crystal; space group; theory; remark; enthalpy of formation [eV per atom]
In₂PAs; R3m; LAK; doubtful: it includes the strain energy of another functional's geometry; -0.4
Sc₂LiGa₃; P3m1; r²SCAN+SOC; -; -0.6
Ag₂CuGeS₄; I4̄; HSE06; -; -0.3
MgAu₂SnSSe₃; Cm; PBEsol; -; -0.4
CsHf₂N₃; P3̄m1; PET-OMAD-S (machine-learned potential); -; -1.4
Mo₄S₇Te; R3m; vdW-DF3-opt1; -; -0.8
LiThNTe; R3̄m; PBEsol; -; -1.5
Sr₆SeSTe₄; C2/m; LDA; doubtful: it includes the strain energy of another functional's geometry; -1.9
KYRuH₆; F4̄3m; N12; -; -0.3
Mg3La3Cu2AuZn3; Imm2; r2SCAN; -; -0.3
CaAg2GaS4; I-42m; vdW-DF3-opt2; -; -0.9
Ta2V2GeSi; P4mm; HSE06; -; -0.6
MgSiF6; R-3; AM05; -; -3.4
Ga₅PAsSb₃; R3m; SCAN+rVV10; doubtful: it includes the strain energy of another functional's geometry; -0.2
Sc2Si2Se7; C2/m; AM05; -; -0.8
Na₂SnZrTe₄; P2/m; OFR2; -; -0.8